Simulation summary

When substitutional Y on the Al site paired with an Al monovacancy (Y_Al–V_Al) in aluminum nitride (charge -1, spin 1, about Cs symmetry, nucleus: Al with 4 N at 1.86 to 1.90 Å, 1.86 Å from the atom with the most spin, mean of 2 alike) is calculated with HSE06 (remark: the isotropic part lacks core polarization), the ²⁷Al Fermi contact coupling A_iso is -13.5 MHz and the ²⁷Al anisotropic hyperfine constant b (A∥ = a + 2b) is 0.59 MHz.

When substitutional N on the O site paired with an Al monovacancy (N_O–V_Al) in theta-alumina (charge -3, spin 1/2, on the Al site with 4 O at a mean 1.77 Å and the O site with 3 Al at a mean 1.83 Å, about Cs symmetry, nucleus: Al with 4 O at 1.76 to 1.83 Å, 2.47 Å from the atom with the most spin, mean of 2 alike) is calculated with HSE06 (remark: the isotropic part lacks core polarization), the ²⁷Al Fermi contact coupling A_iso is -5.35 MHz and the ²⁷Al anisotropic hyperfine constant b (A∥ = a + 2b) is 0.66 MHz.